Simulation summary

compound  case  theory  remark  enthalpy of mixing from the two-dimensional end members Ga<sub>2</sub>SeS and Ga<sub>2</sub>SeTe of the same structure type [meV per atom]
Ga<sub>6</sub>Se<sub>3</sub>Te<sub>2</sub>S  free-standing 2D crystal  PW91  doubtful: it includes the strain energy of another functional's geometry  -10.24